According to HSE06 hybrid DFT, Mg on Al's site in GaAl7N8 (space group Cm) (site 2a at 0.09 0 0.67) (remark: further charges may be stable) has a transition level above valence band (0/-1) of 0.68 eV and a transition level below conduction band (0/-1) of 4.55 eV.

At the DD-RSH-CAM level, the O self-interstitial in antipolar orthorhombic zirconium(IV) oxide shows a transition level above valence band (0/-2) of 3.06 eV and a transition level below conduction band (0/-2) of 3.24 eV.

According to r²SCAN+rVV10 with HSE06 band edges, a Te-on-Hg antisite defect in Hg2ZnTe3 (mercury zinc telluride) (space group Cc) (on the 4a site, fractional coordinates 0, 0.08, 0) has a transition level above valence band (+2/+1) of 0.04 eV, a transition level below conduction band (+2/+1) of 0.62 eV, a transition level above valence band (+1/0) of 0.27 eV and a transition level below conduction band (+1/0) of 0.39 eV.

According to DD-RSH-CAM, a H interstitial defect in Ba2SiSe4 (space group P2_1/m) has a transition level above valence band (+1/-1) of 2.08 eV and a transition level below conduction band (+1/-1) of 1.74 eV.

According to HSE06 hybrid DFT, a Si-for-Ga substitution in Ag2GaAlSe4 (silver gallium aluminum selenide) (space group I-4) has a transition level above valence band (+1/0) of 1.86 eV and a transition level below conduction band (+1/0) of 0.02 eV.

According to HSE06 hybrid DFT, interstitial O in In4Sn3O12 (space group P1) (remark: further charges may be stable) has a transition level above valence band (+3/+2) of 0.31 eV, a transition level below conduction band (+3/+2) of 2.43 eV, a transition level above valence band (+2/0) of 0.87 eV, a transition level below conduction band (+2/0) of 1.87 eV, a transition level above valence band (0/-2) of 2.28 eV and a transition level below conduction band (0/-2) of 0.46 eV.

According to r²SCAN with HSE06 band edges, the Fr vacancy in Fr3LuP2O8 (space group P-3m1) (2d position, fractional coordinates 1/3, 2/3, 0.23) (remark: further charges may be stable) has a transition level above valence band (0/-1) of 1.32 eV and a transition level below conduction band (0/-1) of 4.76 eV.

At the r²SCAN with HSE06 band edges level, a La-for-Ba substitution in BaMg3C4O12 (space group R32) (remark: further charges may be stable) shows a transition level above valence band (+1/-1) of 4.99 eV, a transition level below conduction band (+1/-1) of 1.83 eV, a transition level above valence band (-1/-2) of 5.84 eV, a transition level below conduction band (-1/-2) of 0.97 eV, a transition level above valence band (-2/-3) of 6.16 eV and a transition level below conduction band (-2/-3) of 0.65 eV.

According to HSE06 hybrid DFT, the N self-interstitial in Zn2VN3 (zinc vanadium nitride) (space group Cmc2_1) has a transition level above valence band (+2/+1) of 0.38 eV, a transition level below conduction band (+2/+1) of 1.97 eV, a transition level above valence band (+1/0) of 1.54 eV, a transition level below conduction band (+1/0) of 0.81 eV, a transition level above valence band (0/-1) of 1.86 eV and a transition level below conduction band (0/-1) of 0.49 eV.

According to r²SCAN+rVV10 with HSE06 band edges, interstitial Te in MgHg3Te4 (space group P-43m) has a transition level above valence band (+2/0) of 0.32 eV and a transition level below conduction band (+2/0) of 0.45 eV.

According to r²SCAN+rVV10 with HSE06 band edges, F on Te's site in MgCdTe2 (space group P-4m2) has a transition level above valence band (+1/-1) of 1.50 eV and a transition level below conduction band (+1/-1) of 0.86 eV.

According to r²SCAN+rVV10 with HSE06 band edges, Se on Bi's site in rhombohedral Bi2Se3 (space group R-3m) (remark: further charges may be stable) has a transition level above valence band (+1/-1) of 0.40 eV and a transition level below conduction band (+1/-1) of 0.42 eV.

According to DD-RSH-CAM, the Se vacancy in TmAgSe2 (thulium silver selenide) (space group P2_12_12_1) (on the 4a site, fractional coordinates 0.23, 0.58, 0.73) (remark: further charges may be stable; 4f levels left out) has a transition level above valence band (+2/0) of 1.03 eV and a transition level below conduction band (+2/0) of 1.26 eV.

According to HSE06 hybrid DFT, S vacancy in Bi2Se2S (space group Pnma) (remark: further charges may be stable) has a transition level above valence band (+2/-2) of 1.27 eV and a transition level below conduction band (+2/-2) of 0.26 eV.

At the HSE06 hybrid DFT level, the Te vacancy in tellurium pentoxide (space group P2_1) (remark: further charges may be stable) shows a transition level above valence band (+2/+1) of 1.58 eV, a transition level below conduction band (+2/+1) of 1.59 eV, a transition level above valence band (+1/0) of 1.77 eV, a transition level below conduction band (+1/0) of 1.40 eV, a transition level above valence band (0/-1) of 2.12 eV and a transition level below conduction band (0/-1) of 1.05 eV.

At the r²SCAN with HSE06 band edges level, the O self-interstitial in Zn4B6O13 (space group I-43m) shows a transition level above valence band (+1/0) of 1.10 eV, a transition level below conduction band (+1/0) of 4.38 eV, a transition level above valence band (0/-1) of 3.16 eV, a transition level below conduction band (0/-1) of 2.32 eV, a transition level above valence band (-1/-2) of 4.19 eV and a transition level below conduction band (-1/-2) of 1.29 eV.

At the r²SCAN with HSE06 band edges level, a Li-on-Sm antisite defect in Li3SmSb2 (lithium samarium antimonide) (space group P-3m1) (remark: further charges may be stable; 4f levels left out) shows a transition level above valence band (0/-1) of 0.00 eV, a transition level below conduction band (0/-1) of 0.07 eV, a transition level above valence band (-1/-2) of 0.02 eV and a transition level below conduction band (-1/-2) of 0.06 eV.

According to HSE06 hybrid DFT, the Ta vacancy in Cu6TaNbSe8 (copper tantalum niobium selenide) (space group F-43m) (remark: further charges may be stable) has a transition level above valence band (0/-1) of 0.85 eV, a transition level below conduction band (0/-1) of 1.45 eV, a transition level above valence band (-1/-2) of 1.61 eV and a transition level below conduction band (-1/-2) of 0.68 eV.

At the DD-RSH-CAM level, Si vacancy in Ga2SiS (space group I-42d) (remark: further charges may be stable) shows a transition level above valence band (+2/0) of 0.42 eV, a transition level below conduction band (+2/0) of 1.70 eV, a transition level above valence band (0/-2) of 1.16 eV and a transition level below conduction band (0/-2) of 0.96 eV.

At the HSE06 hybrid DFT level, a H interstitial defect in Sn5BF13 (space group P2_1/c) shows a transition level above valence band (+1/-1) of 2.88 eV and a transition level below conduction band (+1/-1) of 2.04 eV.

At the HSE06 hybrid DFT level, the O self-interstitial in 4BS (pentalead tetraoxide sulphate) shows a transition level above valence band (+2/0) of 0.71 eV, a transition level below conduction band (+2/0) of 2.73 eV, a transition level above valence band (0/-2) of 1.57 eV and a transition level below conduction band (0/-2) of 1.88 eV.

At the HSE06 hybrid DFT level, a H interstitial defect in Ag2InAlTe4 (silver indium aluminum telluride) (space group I-4) shows a transition level above valence band (+1/-1) of 0.88 eV and a transition level below conduction band (+1/-1) of 0.65 eV.

At the HSE06 hybrid DFT level, the Mo self-interstitial in Cu2MoSe4 (copper molybdenum selenide) (space group P-42m) shows a transition level above valence band (+2/+1) of 0.34 eV, a transition level below conduction band (+2/+1) of 1.01 eV, a transition level above valence band (+1/0) of 1.07 eV and a transition level below conduction band (+1/0) of 0.28 eV.

At the r²SCAN with HSE06 band edges level, the Se vacancy in BiAg2SbSe4 (space group Imma) (8h position, fractional coordinates 0, 0.0, 0.25) (remark: further charges may be stable) shows a transition level above valence band (+2/0) of 0.13 eV and a transition level below conduction band (+2/0) of 0.53 eV.